First-principles data

Task: estimate the rev-vdW-DF2 result for the formation of cyclo[C(CH2CH3)(Si)CHCHCHCH]* and Cl* from cyclo[C(CH2CH3)(SiCl)CHCHCHCH]* on the Si termination of IrSi(011) (lattice constants b < a < c) (remark: the saddle has no imaginary mode on a rigid slab).
Answer: r(Si···Cl) of the scissile bond in the transition structure 2.48 Å, Bader charge on the adsorbate in the transition state (net) -0.79 e and ΔZPE‡ (forward) -0.01 eV

Q: What does B3LYP-D4/C-PCM give for the transition state in the aqueous cleavage of the Sn-O bond of Sn(OH)3-OIn(OH)2(H2O) (a cluster model of an oxide of In, Ga, Zn or Sn, such as IGZO or ITO) by water (3 further explicit waters, in pure water, hydrolysis; at this point: Sn-O breaks)?
A: The distance between the central Sn and the leaving O is 3.276 Å and the absolute value of the imaginary frequency is 64 1/cm.

Task: estimate the rev-vdW-DF2 result for CCHCHC/C49-TiSi2(021) (Si-terminated, a < c < b).
Answer: shortest adsorbate-to-substrate C–Si bond distance 1.87 Å, shortest adsorbate-to-substrate C–Ti bond distance 2.26 Å, length of the longest C-C bond within the adsorbed species 1.50 Å and intra-adsorbate C–H bond length 1.09 Å

Task: estimate the r2SCAN+rVV10 result for the reaction F* + BF2* → BF3 (ligand's removal by a reducing agent's fragment; following BF3 → BF2* + F*; the grafted B is bonded to two W of the surface) on bare W(110) surface (1.13 nm² surface cell).
Answer: TS distance between the B and F atoms that become bonded 2.00 Å, transition-state interatomic distance of the B–W bond broken in the reaction, smaller of two values 2.34 Å, TS bond length of the longer of the two B–W bonds that are cleaved 2.59 Å, TS bond length r(F–W), shortest of 3 bonds broken in the reaction 1.98 Å, TS bond length r(F–W), longest of 3 bonds broken in the reaction 3.28 Å and lower bound on the imaginary frequency of the transition state 264 1/cm

Task: estimate the ωB97M-V/SMD//B3LYP-D4 with no outer waters result for the reaction [Au(H2O)2]⁺ + C2H3N3 ⇌ [Au(C2H3N3)(H2O)]⁺ + H2O in aqueous solution (ligand, in any protonation state: 1,2,4-triazole) (remark: this method missed its lab check; the method's mean absolute error on like measurements is 8.1 log units).
Answer: lg K for complex formation at 25 °C 10.2 and standard reaction Gibbs energy at 25 °C -58.3 kJ mol⁻¹

Task: estimate the HSE result for a V_{Hf} center in zircon-type HfO4Si (charge +2, spin 1, about C2 symmetry, nucleus: O with 1 Si at 1.70 Å and 1 Hf at 2.34 Å, with the most spin, mean of 2 alike) (remark: the state is in doubt).
Answer: ¹⁷O A_iso -21.9 MHz, ¹⁷O axial hyperfine parameter b with A∥ = a + 2b -65.2 MHz, oxygen-17 quadrupole coupling constant (QCC) -14.4 MHz, asymmetry parameter of the electric-field-gradient (EFG) tensor 0.34, atomic spin population (Voronoi partitioning) 0.876 electrons and s-projected spin magnetization within the atom's PAW sphere 0.012 electrons

Q: What does PBE0-D3(BJ)/SMD//B3LYP-D4 with no outer waters give for the aqueous conversion of C2H7O7P2⁻ (singlet, closed by a hydrogen bond from an acidic OH to another of its oxygens, protonated at alcohol O and phosphoryl O ×3) to C2H7O7P2⁻ (singlet, protonated at alcohol O and phosphoryl O ×3) (ligand, in any protonation state: 1-hydroxyethane-1,1-diphosphonate) (remark: not checked against measurements)?
A: The standard free energy change ΔG° at 25 °C is 26.3 kJ mol⁻¹.

Task: estimate the r2SCAN+rVV10 result for the etch reaction MgCl2(s) + 2 iPrOH(g) → Mg(OiPr)2(g) + 2 HCl(g) of bulk MgCl2 in R-3m.
Answer: ΔE_overall per atom removed 4.45 eV

Task: estimate the r2SCAN+rVV10 result for GaN in the NaCl (B1) structure containing 41.7% yttrium on the metal sites (cell and ions relaxed to zero stress, single Ga28Y20N48 SQS cell).
Answer: effective coordination number (ECN) of Ga 4.2, average bond length l_av of Ga 2.055 Å, effective coordination number (ECN) of Y 5.5, average bond length l_av of Y 2.360 Å, effective coordination number (ECN) of N 4.2 and average bond length l_av of N 2.144 Å

Q: What does LAK + Landauer transport give for the Σ43 (761)[-111] symmetric tilt grain boundary in bcc Ta (remark: the same calculation in r2SCAN missed its lab check; may depend on the cell's size)?
A: The specific resistance (resistance × area) is 0.538 fΩ m², the mean electron reflectance is 46.8 % and the areal Landauer conductance is 0.8686 ×10¹⁵ S/m².

Q: What does optB88-vdW//rev-vdW-DF2 give for the reaction Rh(acac)2* → Rh(CH3C(O)CHC(CH2)O)(acac)* + H* on Rh(211) (acac: acetylacetonate) (remark: the same calculation in rev-vdW-DF2 missed its lab check)?
A: The forward activation barrier from the adsorbed reactant is 0.37 eV.

Q: What does optB88-vdW//rev-vdW-DF2 give for the reaction AlH(CH3)2I* → AlH(CH3)2* + I* on Al-terminated θ-CuAl2(001) (remark: this method puts whole depositions too far uphill)?
A: The reaction energy relative to isolated adsorbed species, without coadsorbate interactions is 0.05 eV.

Q: What does r²SCAN give for YPd2Ga in Pnma (r2SCAN structure, axes c < b < a)?
A: The G/A (ballistic) across (001) is 0.370 ×10¹⁵ S/m², the G/A (ballistic) across (100) is 0.373 ×10¹⁵ S/m², the G/A (ballistic) across (010) is 0.568 ×10¹⁵ S/m², the G/A (ballistic) across (110) is 0.499 ×10¹⁵ S/m², the G/A (ballistic) across (101) is 0.376 ×10¹⁵ S/m² and the G/A (ballistic) across (011) is 0.466 ×10¹⁵ S/m².

Q: What does r²SCAN give for interstitial H in amorphous In-Ga-O with an In/Ga atomic ratio of 1/5 (q = -1, O–H group with O–Ga = 2.03, 2.05, 2.18 Å and H···O = 1.87 Å to the next O) (remark: a learned potential made the glass; this method's wavenumbers just missed their lab check)?
A: The harmonic wavenumber of the O–H stretching mode is 3338 1/cm, the O–H bond distance is 0.987 Å and the H Bader charge is 0.62 e.

Q: What does transition-state theory on r2SCAN+rVV10 give for the reaction Si-O + H2 → Si-H + H-O of one molecule with one Si-O bond in amorphous SiOCN network in which 11% of the atoms are hydrogen (simulation cell Si40O40N18C10H14) (site selected as typical, Si–O distance 1.63 Å, first shell of 3 O and 1 C for the attacked Si and 2 Si for the leaving O, Si–O–Si = 160°) (remark: not checked against measurements; the glass is a bond-switching model; no tunnelling or back reaction)?
A: The log10(A/s⁻¹) at 900 °C (ZPE term included in A) is 11.2.

Q: What does r2SCAN-D4/SMD//B3LYP-D4 with no outer waters give for the aqueous conversion of [Hf(C2F3O2)(OH)3(H2O)2] (distorted octahedral, singlet, ligand bound by 1 carboxyl O) to [Hf(C2F3O2)(OH)3(H2O)3] (capped octahedral, singlet, ligand bound by 1 carboxyl O) (balanced by liquid water; ligand, in any protonation state: trifluoroacetate) (remark: not checked against measurements)?
A: The standard free energy change ΔG° at 25 °C is 20.7 kJ mol⁻¹.

Task: estimate the DD-PBE0 + transition-state theory with r2SCAN prefactors result for oxygen vacancy in amorphous In–Ga–Zn–O (In:Ga:Zn = 1:4:1) (averaged across samples) (remark: a learned potential made the glass; not checked against measurements).
Answer: E_a(D) of the defect (q = +2, 100–400 °C) 1.55 eV

Task: estimate the PBE0-D3(BJ) result for the gas-phase reaction Ni(Me-amd)2 → Ni(CH3NC(CH3)NCH2) + HMe-amd (HMe-amd: N,N'-dimethylacetamidine, Me-amd: N,N'-dimethylacetamidinate) (remark: the same calculation in ωB97M-V missed its lab check on main-group barriers; the saddle lies below the separated products; a bond opens before this saddle, over an unknown barrier).
Answer: activation enthalpy at 298 K (one step) 211.3 kJ mol⁻¹ and ΔS‡ at 298 K and 1 bar for one step -15 J/(mol K)

Task: estimate the a collision-limit estimate on ωB97M(2)//PBE0-D3(BJ) result for the gas-phase reaction [Al(NH2)3]2 → 2 Al(NH2)3 (remark: not checked against measurements; a structure keeps a stray imaginary mode).
Answer: log10 of an upper bound on the high-pressure rate constant in s⁻¹ at 200 °C -4.5, log10 of an upper bound on the high-pressure rate constant in s⁻¹ at 300 °C -0.4 and log10 of an upper bound on the high-pressure rate constant in s⁻¹ at 400 °C 2.4

Q: What does HSE06 on r2SCAN geometries give for an In atom (bonded to 6 O; 3.42 Å from the defect) at an O vacancy (charge +2; the missing O was bonded to 2 In and 2 Zn; nearest metals In at 2.0 Å, Zn at 2.4 Å, In at 2.7 Å, Zn at 2.8 Å and In at 3.4 Å) in amorphous In-Ga-Zn oxide (In:Ga:Zn = 4:1:1) (remark: such values missed their lab check, which had only other elements; a learned potential made the glass; includes a lasting rearrangement of the glass)?
A: The C_Q(¹¹⁵In) is 220 MHz.

Task: estimate the HSE result for oxygen atom at a regular site near the amorphous HfO2/amorphous InGaZnO4 interface (3.1 Å into the amorphous HfO2 from interface 1, total charge +1, reaction: O-H → H on another O, sought towards the channel's middle) (remark: one path at one site in one model; not checked against measurements).
Answer: forward barrier height 0.19 eV, reverse reaction barrier 0.59 eV and ΔE_rxn -0.40 eV

Task: estimate the PBEsol + Boltzmann transport with a constant mean free path result for BaZnGe in P63/mmc (r2SCAN structure) (remark: the same calculation in r2SCAN missed its lab check; the mean Hall coefficient's sign depends on the scattering that is assumed; so anisotropic that a polycrystal's value can lie far from the mean).
Answer: initial slope dρ_H/dB of the ordinary Hall resistivity for B ∥ a at 295 K (negative if electron-like) -20.5 ×10⁻¹⁰ m³/C, normal Hall coefficient at 295 K in a weak magnetic field parallel to c (negative for n-type conduction) 7.95 ×10⁻¹⁰ m³/C and orientationally averaged weak-field ordinary Hall coefficient at 295 K -11.0 ×10⁻¹⁰ m³/C

Task: estimate the r2SCAN+rVV10 result for wurtzite-structure ZnO containing 4.17 at.% lithium and 4.17 at.% aluminum relative to total cations (cell and ions relaxed to zero stress, single Zn44Li2Al2O48 SQS cell) (remark: not checked against measurements).
Answer: ε_⊥(0) relative to c at fixed strain 8.52 and c-axis static dielectric constant, strain-clamped 9.35

Task: estimate the r²SCAN result for Sn at the (11-21)[1-100] symmetric tilt grain boundary in hcp Ru (substitutional (Ru replaced), solute loading 4.77 atoms per nm²) (remark: the solute changed the boundary's structure).
Answer: smallest distance between an tin atom and any ruthenium atom 2.55 Å, Bader charge of the Sn solute 0.65 e and expansion normal to the boundary relative to the clean boundary 0.15 Å